Calculated properties

[HSE] ScInS2 (R-3m), -1% biaxial strain in the (0001) plane: strain perpendicular to the (0001) plane = 0.537 %
[HSE] InAl5As3P3 (P3m1), -2% biaxial strain in the (0001) plane: strain perpendicular to the (0001) plane = 1.062 %
[r²SCAN] CuPt-ordered In0.5Al0.5P, (0001) biaxial strain, ε = -1%: strain perpendicular to the (0001) plane = 0.546 %
[r2SCAN+D3(BJ)] SiP (#166), (0001) biaxial strain, ε = +2%: strain perpendicular to the (0001) plane = -0.951 %
[HSE] In2Sc3Y2N7 (#160), (0001) biaxial strain, ε = -3%: strain perpendicular to the (0001) plane = 1.495 %
[HSE06+D3] As2Se3 (R-3m), +2.4% biaxial strain in the (0001) plane: strain perpendicular to the (0001) plane = -2.314 %
[r2SCAN+D3(BJ)] Zr2S2SeTe (P3m1), +1.5% biaxial strain in the (0001) plane: strain perpendicular to the (0001) plane = -0.777 %
[r2SCAN+D3(BJ)] Ga3InTe3Se (#156), (0001) biaxial strain, ε = -1.5%: strain perpendicular to the (0001) plane = 0.819 %
[r2SCAN+rVV10] ScGeSbTe4 (#160), (0001) biaxial strain, ε = +1.5%: strain perpendicular to the (0001) plane = -1.487 %
[r2SCAN+D3(BJ)] Sn2ZrSe4Te2 (#156), (0001) biaxial strain, ε = +1.5%: strain perpendicular to the (0001) plane = -1.378 %
[r²SCAN] SnSi2 (#156), (0001) biaxial strain, ε = +2.4%: strain perpendicular to the (0001) plane = -0.971 %
[HSE06+D3] W2HfO8 (#164), (0001) biaxial strain, ε = -0.8%: strain perpendicular to the (0001) plane = 1.494 %
[r²SCAN] Hg4MgS4Se (#160), (0001) biaxial strain, ε = -0.8%: strain perpendicular to the (0001) plane = 0.760 %
[HSE] CdAlSbSe (R3m), -2% biaxial strain in the (0001) plane: strain perpendicular to the (0001) plane = 1.267 %
[r²SCAN] Al5P2As2Bi (#160), (0001) biaxial strain, ε = -1.5%: strain perpendicular to the (0001) plane = 0.783 %
[GGA-PBEsol] EuMg2As2 (#164), (0001) biaxial strain, ε = -0.5%: strain perpendicular to the (0001) plane = 0.332 %